Computed values

Crystal; Space group; System; Method; Remark; Result
Au₂CdSiTe₄; I4̄2m; fixed Au₂ZnSiTe₄ cell; HSE; -; theoretical E_g (direct) 0.510 eV
CaPt₃Si; I4mm; -; GGA-PBEsol; -; heat of formation -0.92 eV/atom
RuRh₃Al₄; P4/mmm; -; DFT-LDA; -; D(E) averaged from about 0.2 eV below to about 0.2 eV above E_F 0.226 states/eV per atom
YInSTe; R3m; -; GGA-PBEsol; without LO-TO splitting; highest Γ-point phonon frequency 228 cm-1